Boltzmann equation in the hybrid HSE06, with Si's mass set to 127.6 predicts that Sc2SiTe (I4_1/amd, tetragonal) (temperature: 300, grain: 20, mass of: Si, mass: 127.6) (remark: without scattering by electrons; metallic, and in good metals electrons carry most of the heat; the lattice part leaves out scattering by electrons, so may be too high) has a κL along b at 300 K (BTE, HSE06, one element's mass modified) of 13.14 W/(m·K), a lattice thermal conductivity along the c axis at 300 K (BTE, HSE06) with the atomic mass of one element altered of 8.80 W/(m·K) and a κl,avg (grain size 20 nm, T = 300 K, BTE/HSE06, mass of one species changed) of 4.45 W/(m·K).

r²SCAN+rVV10 gives the (332) surface of Th2Hg (I4/mcm) a surface energy of 1.33 J m⁻².

HSE06 gives LiSr3SbO6 (R-3c, rhombohedral) a calculated direct gap Eg^dir of 5.47 eV.

HSE06 predicts that double perovskite La2MgGeO6 has a calculated energy band gap of 5.97 eV.

vdW-DF-cx gives InAsSe (Pnma, orthorhombic) a total magnetic moment per atom of 0.00 μB/atom.

Boltzmann equation in the hybrid HSE06, with Hf's mass set to 91.2 predicts that KCuHfSe3 (Cmcm, orthorhombic) (temperature: 300, mass of: Hf, mass: 91.2) has a HSE06 Boltzmann-transport mean phonon thermal conductivity at 300 K with mass substitution on one element of 1.75 W/(m·K), a lattice thermal conductivity along the most conductive direction at 300 K from the Boltzmann transport equation (HSE06, atomic mass of one element changed) of 2.53 W/(m·K), a lattice thermal conductivity along the least conductive direction at 300 K (BTE, HSE06, atomic mass of one element changed) of 0.51 W/(m·K), a HSE06 BTE anisotropy factor of κ_lat (max/min over directions) at T = 300 K with the mass of one atomic species changed of 5.00, an isotopically pure κ_lat at 300 K (orientational average, phonon BTE, HSE06, mass substitution on one element) of 1.76 W/(m·K) and a phonon ⟨Γ/ω⟩ at 300 K (HSE06, BTE, modified mass for one element) of 3.90 %.

r2SCAN gives the (010) face of olivine NaYGeO4 a surface energy of 0.97 J m⁻².

r2SCAN gives MnFeGa (P3m1, trigonal) a mass per unit volume of 7.54 g cm⁻³, a signed distance to the hull of all other phases (positive above) of 18 meV/atom, an atomization energy per atom of 3.73 eV per atom and a N(EF) of 0.25 per eV per atom.

r2SCAN predicts that Zn2SeS (P-4m2, tetragonal) has a r2SCAN Boltzmann-transport lattice thermal conductivity κl along the best-conducting direction at 300 K of 19.94 W/(m·K).

r2SCAN predicts that the (201) surface of Hf5ZrN5 (C2/m) has a work function Φ of 2.74 eV.

r²SCAN with spin-orbit coupling gives Y4Ir3Ge (Amm2, orthorhombic) an average spin splitting at the Fermi level (r2SCAN) of 76 meV.

derived from displacements and Berry phases for the dielectric response (r²SCAN) gives Sr3VO6 (Cmc21) an ω_min of the polar optical modes of 84 cm-1.

r2SCAN gives Bi2O2Se (I4/mmm, tetragonal) a total magnetic moment per atom of 0.00 μB/atom.

r2SCAN predicts that CaMgAl3 (I-4m2, tetragonal) has an atomic volume of 22.2 Å³ per atom.

r²SCAN+rVV10 gives Ca3Ga4O9 (Cmm2) a bulk modulus of 107 GPa.

r2SCAN gives Pr2MgGeO6 (R-3) a r2SCAN Boltzmann-transport lattice thermal conductivity κl along the best-conducting direction at 300 K of 3.27 W/(m·K).